DFT results

Q: What does r2SCAN+rVV10 give for a neutral native titanium interstitial in tetragonal Se4Ti5 (I4/m) (27-site supercell, μ_Ti at the Ti-rich limit) (remark: doubtful: it includes the strain energy of another functional's geometry)?
A: The formation energy E_f is 0.62 eV.

Q: What does PET-OMAD-S (machine-learned potential) give for the neutral copper interstitial in monoclinic C2Ge2Si3Ta (Pm) (relative to the pure elements, supercell of 32 atoms)?
A: The formation energy E_f is 0.22 eV.

Task: estimate the PET-OMat-S (machine-learned potential) result for neutral arsenic on the indium site in orthorhombic AlAs4GaIn2 (Pmm2) (relative to the pure elements, supercell of 32 atoms).
Answer: formation energy E_f 1.45 eV

Task: estimate the PBE result for the neutral hydrogen interstitial in c-indium(III) oxide (40-site supercell, μ_O at the O-rich limit) (remark: doubtful).
Answer: formation energy E_f 0.17 eV

Task: estimate the PBEsol result for a neutral oxygen vacancy (site 11 of 11) in monoclinic tantala (Ta2O5) (Cm) (42-site supercell, μ_Ta at the Ta-rich limit).
Answer: formation energy E_f 0.61 eV

Q: What does PBEsol give for the neutral carbon interstitial in tetragonal GeMoSi (I4mm) (relative to the pure elements, supercell of 27 atoms)?
A: The formation energy E_f is 3.92 eV.

Task: estimate the PET-OMat-S (machine-learned potential) result for a neutral silver vacancy in tetragonal AgAl2Ti (P4/mmm) (relative to the pure elements, supercell of 32 atoms).
Answer: formation energy E_f 0.51 eV

Task: estimate the PBE+D3(BJ) result for the neutral hydrogen interstitial in 2H-molybdenum disulphide (biaxially strained by +2.4% in the (0001) plane, supercell of 24 atoms, molybdenum-rich).
Answer: formation energy E_f 1.45 eV

Q: What does PET-OMat-S (machine-learned potential) give for neutral antimony on the arsenic site (site 2 of 2) in monoclinic As2In5PSb2 (Cm) (relative to the pure elements, supercell of 30 atoms)?
A: The formation energy E_f is 0.31 eV.

Q: What does r2SCAN+rVV10 give for a neutral aluminum vacancy in orthorhombic Al2LuO6Y (Imm2) (relative to the pure elements, supercell of 40 atoms) (remark: doubtful: it includes the strain energy of another functional's geometry)?
A: The formation energy E_f is 13.35 eV.

Task: estimate the PET-MAD-S 1.6 (machine-learned potential) result for neutral gallium on the arsenic site in tetragonal AsGa4P2Sb (I-4) (relative to the pure elements, supercell of 40 atoms).
Answer: formation energy E_f 1.87 eV

Task: estimate the optB88-vdW result for a neutral sulfur vacancy in monoclinic PdSSe (P21/c) (relative to the pure elements, supercell of 24 atoms) (remark: doubtful: it includes the strain energy of another functional's geometry).
Answer: formation energy E_f 2.12 eV